- ScLaSe2 (R3m): PET-MAD-S 1.6 (machine-learned potential) mean atomic volume 24.5 Å3/atom
- Al5PBi2Sb2 (R3m), biaxial ε_∥ = -0.8%, (0001) plane: r²SCAN lattice constant a 4.286 Å, unit-cell parameter c 53.23 Å, crystal density 4.868 g/cm^3, mean nearest-neighbor separation 2.591 Å, shortest Bi nearest-neighbour distance 2.679 Å, longest Bi–X distance (X = first-shell neighbor) 2.736 Å
- HfNbNiSi3 (Amm2): r²SCAN mean atomic volume 15.3 Å3/atom
- ordered Mg0.5Hg0.5Te (P3m1): GGA-PBEsol C33 62.19 GPa, C44 9.75 GPa, isotropic Poisson ratio (VRH) 0.359, polycrystalline P-wave velocity 3.049 km/s, polycrystalline shear wave velocity 1.431 km/s, Debye temperature (elastic) 148.1 K
- Ni9Pt2Mn (P-3m1): r2SCAN+rVV10 (remark: doubtful: it includes the strain energy of another functional's geometry) formation energy from the elements -0.13 eV/atom
- Sr2PtPd3 (R-3m), +1.6% biaxial strain in the (10-10) plane: PET-MAD-S 1.6 (machine-learned potential) (remark: without LO-TO splitting) highest-frequency Γ mode without LO–TO splitting 206 cm⁻¹
- CV2 (P-3m1), uniaxial [11-20] strain of -1.2%: GGA-PBEsol lowest ω_opt(Γ) (< 0 if imaginary) 222.1 cm⁻¹
- TlTi2 (I4/mmm): GGA-PBEsol lowest ω_opt(Γ) (< 0 if imaginary) 153.0 cm⁻¹
- ordered GaSe0.75S1.25 (P1), biaxial ε_∥ = -1.2%, (001) plane: DD-RSH-CAM calculated smallest valence-to-conduction band gap at the same k-point 2.236 eV
- ordered LiSrP0.5As0.5 (P-6m2): r²SCAN crystal density 3.553 g/cm^3, mean nearest-neighbor separation 2.786 Å, lattice constant a 4.426 Å, unit-cell parameter c 8.127 Å, average distance from the Sr site to its 12 nearest neighbors 3.265 Å
- CaY2O4 (Fd-3m): GGA-PBEsol formation energy from the elements -3.43 eV/atom
- HfIr2Cu (I4/mmm), on the lattice of TaIr2Cu: HSE06 DOS near E_F (about ±0.2 eV) 0.499 states/eV per atom, average electron speed at the Fermi level 5.243 10⁵ m/s
- SrBO3 (P1): LDA mean atomic volume 12.9 Å3/atom
- HfAuIn (Cmcm): TM calculated energy gap 0.00 eV
- Mo2V5 (I4/mmm), at p = 2.5 GPa: AM05 DOS near E_F (about ±0.2 eV) 1.200 states/eV per atom
- SnZr2Pb3O9 (P3m1): GGA-PBEsol hole effective mass m_h* harmonically averaged over directions 0.924 m_e, modulus of rigidity (Hill average) 53.97 GPa, VRH-averaged elastic modulus E 142.6 GPa, C11 237.6 GPa, C12 101.4 GPa
- Ag2InSb (R-3m): GGA-PBEsol lowest ω_opt(Γ) (< 0 if imaginary) 51.52 cm⁻¹
- Sc2SbAsSe6 (Pm): r²SCAN formation energy from the elements -1.04 eV/atom
- Cs2YbCl4 (I4/mmm), +1.5% biaxial strain in the (001) plane: GGA-PBEsol (remark: doubtful; 4f levels left out) calculated energy gap 5.09 eV
- PbGe4 (R3m): optB88-vdW (remark: doubtful: it includes the strain energy of another functional's geometry) formation energy from the elements 0.17 eV/atom
- AgCuAu2Ba4As4 (Imm2): HSE06 calculated energy gap 0.00 eV
- Pt3LaB (Pm-3m): r²SCAN crystal density 14.26 g/cm^3, mean nearest-neighbor separation 2.386 Å, lattice constant a 4.407 Å, average distance from the Pt site to its 2 nearest neighbors 2.204 Å
- SbGaF6 (R-3): HSE06 calculated smallest valence-to-conduction band gap at the same k-point 5.450 eV
- RuPdNi2 (P4/mmm): r²SCAN (remark: doubtful: a missing or small moment may come from starting with too little spin, or none) mean atomic volume 12.4 Å3/atom